First-principles data

Task: estimate the PBEsol on HSE06 geometries result for an osmium dopant on a germanium site (OsGe) in tetragonal GeO2 (charge +1, spin 3/2, about D2h symmetry, nucleus: O with 3 Ge at 1.88 to 1.90 Å, 3.92 Å from the atom with the most spin, mean of 8 alike) (remark: the ground state is unsure; not a gapped ground state in this method).
Answer: Fermi contact hyperfine coupling a_iso of ¹⁷O -0.88 MHz, electron–nuclear dipolar coupling constant T for ¹⁷O (A∥ = A_iso + 2T) -0.41 MHz, nuclear quadrupole coupling constant of ¹⁷O 7.77 MHz and spin density integrated over the atom's Voronoi cell 0.005 electrons

Q: What does r2SCAN on HSE06 geometries give for Nb on Hf's site next to a vacancy of O in monoclinic HfO2 [P21/c] (charge +2, spin 1/2, on the O site with 3 Hf at a mean 2.08 Å, about C1 symmetry, nucleus: O with 1 Nb at 2.02 Å and 3 Hf at 2.17 to 2.30 Å, 2.02 Å from the atom with the most spin) (remark: in a test radical the isotropic part was over 25% off the all-electron value)?
A: The Fermi contact hyperfine coupling a_iso of ¹⁷O is -11.1 MHz and the electron–nuclear dipolar coupling constant T for ¹⁷O (A∥ = A_iso + 2T) is -3.55 MHz.

Task: estimate the r2SCAN on HSE06 geometries result for a scandium dopant on an yttrium site (ScY) in bixbyite Y2O3 (charge +1, spin 1/2, on the Y site with 6 O at a mean 2.28 Å, about C1 symmetry, nucleus: O with 4 Y at 2.23 to 2.35 Å, 2.98 Å from the atom with the most spin) (remark: in a test radical the isotropic part was over 25% off the all-electron value).
Answer: Fermi contact hyperfine coupling a_iso of ¹⁷O -5.05 MHz and electron–nuclear dipolar coupling constant T for ¹⁷O (A∥ = A_iso + 2T) -6.73 MHz

Task: estimate the PBEsol on HSE06 geometries result for a pair made of a silicon dopant on a zirconium site and a lanthanum dopant on a zirconium site (SiZr–LaZr) in monoclinic ZrO2 [No. 14] (charge 0, spin 1/2, about C1 symmetry, nucleus: O with 1 Si at 1.69 Å, 1 Zr at 2.20 Å and 1 La at 2.55 Å, 2.13 Å from the atom with the most spin) (remark: a lower, rearranged state exists).
Answer: Fermi contact hyperfine coupling a_iso of ¹⁷O -61.4 MHz, electron–nuclear dipolar coupling constant T for ¹⁷O (A∥ = A_iso + 2T) -44.5 MHz, nuclear quadrupole coupling constant of ¹⁷O 5.06 MHz and spin density integrated over the atom's Voronoi cell 0.279 electrons

Task: estimate the DD-PBE0 on HSE06 geometries result for a ruthenium dopant on an aluminum site (RuAl) in sapphire (Al2O3) (charge +1, spin 1, about C1 symmetry, nucleus: O with 3 Al at 1.86 to 2.02 Å and 1 Ru at 1.95 Å, 1.95 Å from the atom with the most spin).
Answer: Fermi contact hyperfine coupling a_iso of ¹⁷O -2.88 MHz, electron–nuclear dipolar coupling constant T for ¹⁷O (A∥ = A_iso + 2T) 3.95 MHz and spin density integrated over the atom's Voronoi cell 0.075 electrons

Q: What does r2SCAN on HSE06 geometries give for a pair made of a nitrogen dopant on an oxygen site and a lanthanum dopant on a zirconium site (NO–LaZr) in zircon (ZrSiO4) (charge +1, spin 1/2, about C1 symmetry, nucleus: O with 1 N at 1.37 Å, 1 Si at 1.75 Å and 1 Zr at 2.28 Å, 1.37 Å from the atom with the most spin) (remark: a lower, rearranged state exists; in a test radical the isotropic part was over 25% off the all-electron value)?
A: The Fermi contact hyperfine coupling a_iso of ¹⁷O is -27.1 MHz and the electron–nuclear dipolar coupling constant T for ¹⁷O (A∥ = A_iso + 2T) is -25.9 MHz.

Q: What does r2SCAN on HSE06 geometries give for a titanium dopant on a lanthanum site (TiLa) in A-type La2O3 (charge 0, spin 1/2, about Cs symmetry, nucleus: O with 1 Ti at 1.91 Å and 3 La at 2.50 to 2.58 Å, 1.91 Å from the atom with the most spin, mean of 2 alike) (remark: in a test radical the isotropic part was over 25% off the all-electron value)?
A: The Fermi contact hyperfine coupling a_iso of ¹⁷O is 4.23 MHz and the electron–nuclear dipolar coupling constant T for ¹⁷O (A∥ = A_iso + 2T) is -0.85 MHz.

Task: estimate the r2SCAN on HSE06 geometries result for a pair made of a titanium dopant on a magnesium site and a gallium dopant on a magnesium site (TiMg–GaMg) in rock-salt MgO (charge 0, spin 1/2, about C2v symmetry, nucleus: O with 4 Mg at 1.90 to 2.15 Å and 1 Ti at 2.05 Å, 2.05 Å from the atom with the most spin, mean of 2 alike) (remark: this charge is never the stable one; in a test radical the isotropic part was over 25% off the all-electron value).
Answer: Fermi contact hyperfine coupling a_iso of ¹⁷O 15.8 MHz and electron–nuclear dipolar coupling constant T for ¹⁷O (A∥ = A_iso + 2T) 3.21 MHz

Q: What does r2SCAN on HSE06 geometries give for a pair made of a nitrogen dopant on an oxygen site and a hafnium dopant on a silicon site (NO–HfSi) in low quartz (SiO2) (charge +2, spin 1/2, about C1 symmetry, nucleus: O with 2 Si at 1.58 to 1.61 Å, 3.46 Å from the atom with the most spin) (remark: in a test radical the isotropic part was over 25% off the all-electron value)?
A: The Fermi contact hyperfine coupling a_iso of ¹⁷O is -2.73 MHz and the electron–nuclear dipolar coupling constant T for ¹⁷O (A∥ = A_iso + 2T) is -3.07 MHz.

Task: estimate the r2SCAN on HSE06 geometries result for Li on Zn's site next to a vacancy of O in wurtzite ZnO [P63mc] (charge 0, spin 1/2, about Cs symmetry, nucleus: O with 4 Zn at 1.94 to 2.00 Å, 3.22 Å from the atom with the most spin, mean of 2 alike) (remark: this charge is never the stable one; in a test radical the isotropic part was over 25% off the all-electron value).
Answer: Fermi contact hyperfine coupling a_iso of ¹⁷O -23.4 MHz and electron–nuclear dipolar coupling constant T for ¹⁷O (A∥ = A_iso + 2T) -5.32 MHz

Q: What does hybrid DFT (HSE06) give for an iridium dopant on a titanium site (IrTi) in tetragonal SrTiO3 [No. 140] (charge 0, spin 1/2, about C1 symmetry, nucleus: O with 1 Ir at 1.95 Å, 1 Ti at 2.00 Å and 3 Sr at 2.65 to 2.77 Å, 1.95 Å from the atom with the most spin) (remark: some of the distortion may be the host's own)?
A: The Fermi contact hyperfine coupling a_iso of ¹⁷O is -6.61 MHz, the electron–nuclear dipolar coupling constant T for ¹⁷O (A∥ = A_iso + 2T) is -15.3 MHz, the nuclear quadrupole coupling constant of ¹⁷O is -5.18 MHz, the EFG asymmetry parameter η is 0.52, the spin density integrated over the atom's Voronoi cell is 0.093 electrons and the Ns↑ − Ns↓ in the atom's PAW sphere is 0.001 electrons.

Task: estimate the DD-PBE0 on HSE06 geometries result for a rhodium dopant on a titanium site (RhTi) in rutile (TiO2) (charge +2, spin 3/2, about C2 symmetry, nucleus: O with 1 Rh at 1.95 Å and 2 Ti at 1.96 to 1.99 Å, 1.95 Å from the atom with the most spin, mean of 2 alike) (remark: the ground state is unsure).
Answer: Fermi contact hyperfine coupling a_iso of ¹⁷O -1.97 MHz, electron–nuclear dipolar coupling constant T for ¹⁷O (A∥ = A_iso + 2T) 3.84 MHz, nuclear quadrupole coupling constant of ¹⁷O -4.00 MHz and spin density integrated over the atom's Voronoi cell 0.123 electrons